Calculated properties

gas-phase reaction Al(CH3CH(CH2)CH3)2(Me-amd) → Al(CH3CH(CH2)CH3)(Me-amd)(CH2) + CH3CHCH3, Me-amd: N,N'-dimethylacetamidinate / PBE0-D3(BJ) (remark: not checked against measurements) / reaction enthalpy at 298 K 328.6 kJ/mol / reaction entropy at 298 K and 1 bar 222 J/(mol K)
the gas-phase oxidative addition RhCp + HCl → RhHCpCl / ωB97X-D3(BJ) / Cl-H distance (broken bond, in the product) 2.66 Å / Cl-H Mayer bond order (broken bond, in the product) 0.03 / Rh-Cl distance (new bond in the product) 2.25 Å / Rh-Cl Mayer bond order (new bond in the product) 0.88 / Rh-H distance (new bond in the product) 1.55 Å / Rh-H Mayer bond order (new bond in the product) 0.91
P_W defect 1.5 Å below the W(100) surface / BEEF-vdW on rescaled rev-vdW-DF2 geometries (remark: the same calculation in rev-vdW-DF2 missed its lab check on pure metals) / substitution energy (P taken from gaseous PH3 minus 3/2 H2, W returned to solid W) 0.43 eV / segregation energy (from the like site 4.6 Å deep, negative if this site is favored) -1.26 eV
interstitial H near the interface of nitrided SiO2 on 4H-SiC(11-20), 6.8 Å into the 4H-SiC from interface 2, bonded to 1 C at charge +1, bonded to 4 Si at charge -1 / HISS (remark: one site in one model; a metastable level in HSE06; the same calculation in HSE06 missed its lab check) / transition level above valence band of 4H-SiC (+1/0) 2.78 eV / transition level above valence band of 4H-SiC (0/-1) 1.52 eV
the gas-phase reaction VCp2 + HF → VCpF + CpH / CCSD(T)//PBE0-D3(BJ) (remark: not checked against measurements; the saddle lies below the separated products; the barrier from the reactants' complex may be much higher) / activation enthalpy at 298 K (one step, from separated reactants) 80.3 kJ/mol
the product complex of the gas-phase ligand exchange Ga(CH3)3 + SiH2Cl2 → Ga(CH3)2Cl + SiH2ClCH3, singlet / PBE0-D3(BJ)//ωB97X-D3(BJ) (remark: not checked against measurements) / enthalpy at 298 K relative to the separated reactants -96.9 kJ/mol
gaseous HfMeF3⁻, doublet, anion of: trifluoro(methyl)hafnium / ωB97X-D3(BJ) / largest F-Hf-F angle 163 degrees
Si(100)-(2×1) with H-Si-Si-H surface dimers (one H per dimer atom), reaction SiHCl3 → SiHCl2* + Cl* (opening one of the surface's Si-Si bonds), 1.18 nm² cell, gas at 10 Pa / transition-state theory on ωB97M-V//r2SCAN+rVV10 (remark: r2SCAN+rVV10 missed its lab check on sticking probabilities; a lower path may exist; with estimated vibrations) / log10 of the net rate per site in s⁻¹, ignoring competing reactions (150 °C) -26.3 / log10 of the net rate per site in s⁻¹, ignoring competing reactions (250 °C) -21.2 / log10 of the net rate per site in s⁻¹, ignoring competing reactions (350 °C) -17.7 / log10 of the net rate per site in s⁻¹, ignoring competing reactions (450 °C) -15.1
InGaZnO₄ quenched into the amorphous state at 3 K ps⁻¹, O atom (bonded to 2 In, 1 Ga and 1 Zn; 2.95 Å from the defect) at an O vacancy holding one H (charge -1; as H on metal; the missing O was bonded to 3 In; nearest metals In at 1.6 Å, In at 2.1 Å, In at 2.2 Å, Ga at 2.9 Å and Ga at 3.5 Å) / HSE06 on r2SCAN geometries (remark: such values missed their lab check; a learned potential made the glass; metals trap two of the electrons, and in HSE06 such forms are almost never as stable as charge +1) / quadrupole coupling C_Q of ¹⁷O -2.13 MHz
Mo3Al (space group Pm-3n), free-standing 0.46 nm thick (111) film, 7 atomic layers, both faces Al-terminated / RPBE on rescaled r2SCAN geometries (remark: not checked against measurements) / excess energy over the bulk crystal (0 K, surplus atoms referred to Al metal) 1.034 eV/atom / excess energy per nominal surface area (0 K, surplus atoms referred to Al metal) 2.50 J/m²
amorphous Al₂O₃ surface with an OH density of 7.2 nm⁻², reaction O-[C4H12NSi]* + WF6 → O-WF5* + [C4H12NSi]F at a full inhibitor layer of bis(dimethylamino)dimethylsilane (bound by SiMe2(NMe2)2 + H* → SiC4H12N* + C2H7N; 1.8 per nm²), less one molecule per cell,, 1.11 nm² cell, gas at 10 Pa / transition-state theory on optB88-vdW//r2SCAN+rVV10 (remark: not checked against measurements; an unconfirmed saddle; one patch of a glass that a learned potential made; other bonds change too; the slab has a lower form; with estimated vibrations) / log10 of the net rate per site in s⁻¹, ignoring competing reactions (250 °C) 1.0 / log10 of the net rate per site in s⁻¹, ignoring competing reactions (400 °C) 0.5 / log10 of the net rate per site in s⁻¹, ignoring competing reactions (550 °C) 0.2
gas-phase dissociation HfMeF2⁺ → HfMeF⁺ + F / ωB97M-V//ωB97X-D3(BJ) (remark: not checked against measurements) / dissociation energy at 0 K 6.48 eV
single gas-phase pair of neutral N and Nb atoms, lowest electronic state found, classical scattering by the repulsive part of the potential, by centre-of-mass energy / scalar-relativistic MP2 (remark: not checked against measurements; less sure, as one determinant describes the pair poorly) / momentum-transfer cross section (at 100 eV) 2.45 Å² / momentum-transfer cross section (at 300 eV) 1.52 Å² / momentum-transfer cross section (at 1000 eV) 0.736 Å²
single gas-phase pair of neutral Hf and Ir atoms, lowest electronic state found / scalar-relativistic r2SCAN / highest occupied orbital energy (1 Å apart) -3.54 eV / highest occupied orbital energy (1.1 Å apart) -3.42 eV / highest occupied orbital energy (1.2 Å apart) -3.28 eV / highest occupied orbital energy (1.3 Å apart) -3.45 eV / highest occupied orbital energy (1.4 Å apart) -3.50 eV / highest occupied orbital energy (1.5 Å apart) -3.55 eV
AlMe2Cl adsorbed on GaAs(110), with one OH on each top Ga and one H on each top As, coverage 0.74 per nm², intact / ωB97M-V//r2SCAN+rVV10 (remark: not checked against measurements; counts from the monomer, though the vapour can be largely dimers; the surface is metastable, as it has a lower form; at best metastable, as a reacted form is lower in r2SCAN+rVV10) / adsorption energy (negative if bound) -1.93 eV
a-In–Ga–Zn–O with cation ratio In:Ga:Zn = 3:1:2, O atom (bonded to 3 In and 1 Zn at 1.96 to 2.27 Å), defect-free, quenched sample 1 / HSE06 on r2SCAN geometries (remark: such values missed their lab check; a learned potential made the glass) / quadrupole coupling C_Q of ¹⁷O -1.37 MHz
one nickel atom on an unsupported 1H-WSe₂ monolayer with two neighbouring selenium vacancies on the upper side / rev-vdW-DF2 on r2SCAN+rVV10 geometries (remark: not checked against measurements) / barrier to pass through the sheet from where it lands (from above) 3.03 eV / barrier to pass through the sheet from where it lands (from below) 1.32 eV
bare Ge(111), with adatoms and rest atoms (2×2), surface Ge atom (bonded to 4 Ge; level with the surface's top heavy atom; one of 3 alike) / HSE06 ΔSCF on r2SCAN+rVV10 geometries (remark: the real surface's full reconstruction is left out; a 3p hole stands in for the 3d one) / core-level Ge 3d5/2 binding energy (from the vacuum level, calibrated to one measured line) 33.92 eV / core-level Ge 3d5/2 binding-energy shift (relative to the substrate's own line) 0.09 eV
free-standing (011) slab of nonpolar orthorhombic (Pbcn) HfO₂ with 5 cation layers, indexed on a 4.9 × 5.7 × 5.2 Å cell, bare / one-shot HSE06 on r2SCAN+rVV10 orbitals and geometries (remark: not checked against measurements) / energy of the crystal that it was cut from relative to the bulk monoclinic (P21/c) phase 65.4 meV per cation
aqueous conversion of [FeF3(H2O)2]⁻ (trigonal bipyramidal, quintet) to [FeF3(H2O)]⁻ (tetrahedral, quintet), balanced by liquid water / PBE0-D3(BJ)/SMD//B3LYP-D4 with no outer waters (remark: not checked against measurements) / standard Gibbs energy change at 25 °C -10.4 kJ/mol
gaseous tris(dimethylamino)silane (SiH(NMe2)3), N atom (bonded to 2 C and Si; one of 3 alike), isolated molecule / r2SCAN on r2SCAN+rVV10 geometries / Bader charge of N (ground state) -1.55 e / Bader charge of N (with the core hole, counting its charge) -1.32 e
gas-phase dissociative ionization e⁻ + GeH(vinyl) → Ge(vinyl)⁺ + H + 2 e⁻ / B2GP-PLYP-D3(BJ)//ωB97X-D3(BJ) (remark: not checked against measurements) / thermochemical threshold energy at 0 K 9.67 eV
the gas-phase dissociative electron attachment e⁻ + SbCl3(OH2) → SbCl2(OH2)⁻ (as loosely held pieces) + Cl / r2SCAN-D4//ωB97X-D3(BJ) (remark: not checked against measurements; a ground state's spin is unsure) / thermochemical threshold energy at 0 K 1.54 eV
SiO2 on Si(110), Si atom (bonded to 4 O at 1.61 to 1.63 Å; 4.9 Å from the defect's centre; 5.0 Å into the amorphous SiO2 from the interface) at a Si dangling bond (backed by three O) (charge 0; spin moment 1 μB; 4.3 Å into the amorphous SiO2 from the interface) in a stack / PBEsol ΔSCF on HSE06 geometries (remark: atoms' shifts narrowly missed their lab check; one small model of the interface; the frozen core made Si's shifts 12% too large in test molecules) / initial-state part of the Si 2p shift (relative to the same atom without the defect) 0.00 eV / final-state (screening) part of the Si 2p shift (relative to the same atom without the defect) 0.00 eV